First-principles data

Calculations on a (001)-oriented NaRuPb2O6 surface (P21/c) (12.1 Å film) with GGA-PBEsol yield a surface formation energy of 0.64 J/m^2.
With SOGGA, we obtain for a (10-10)-oriented Ta2AgAl3 surface (P63/mmc) (9.0 Å film) (remark: doubtful: it includes the strain energy of another functional's geometry) a surface formation energy of 2.31 J/m^2.
Calculations on a (110)-oriented ScHf4Rh5 surface (P4/mmm) (9.2 Å film) with PET-OMat-S (machine-learned potential) yield a surface formation energy of 1.37 J/m^2.
With r2SCAN+SOC, we obtain for the (001) surface of Ta4NbC4 (I4/m) (6.7 Å film) a surface formation energy of 1.89 J/m^2.
With PET-OMat-S (machine-learned potential), we obtain for the (110) surface of Y4IrAg3 (P4/mmm) (7.4 Å film) a surface formation energy of 0.88 J/m^2.
With MS0, we obtain for a (001)-oriented Cu4ZrS4 surface (I-42m) (16.0 Å film) (remark: doubtful: it includes the strain energy of another functional's geometry) a surface formation energy of 0.16 J/m^2.
With r²SCAN, we obtain for a (11-20)-oriented Sc4Ir2Si surface (R-3m) (11.3 Å film) a surface formation energy of 1.45 J/m^2.
With HSE06, we obtain for a (11-20)-oriented MgHg2ZnTe4 surface (R3m) (6.8 Å film) a surface formation energy of 0.22 J/m^2.
Calculations on a (101)-oriented LaSc5Zn4 surface (P4/mmm) (13.1 Å film) with vdW-DF3-opt2 (remark: doubtful: it includes the strain energy of another functional's geometry) yield a surface formation energy of 1.49 J/m^2.
With r2SCAN+SOC, we obtain for a (10-10)-oriented Na3Ba3PBi2 surface (P-62m) (14.5 Å film) (remark: doubtful: it includes the strain energy of another functional's geometry) a surface formation energy of 0.60 J/m^2.
With LDA (VWN), we obtain for a (010)-oriented TiCo2NiSi2 surface (P21/m) (7.3 Å film) (remark: doubtful: it includes the strain energy of another functional's geometry) a surface formation energy of 2.74 J/m^2.
With HSE12s, we obtain for the (010) surface of ScCr2Te4 (C2/m) (9.9 Å film) (remark: doubtful: it includes the strain energy of another functional's geometry) a surface formation energy of 0.52 J/m^2.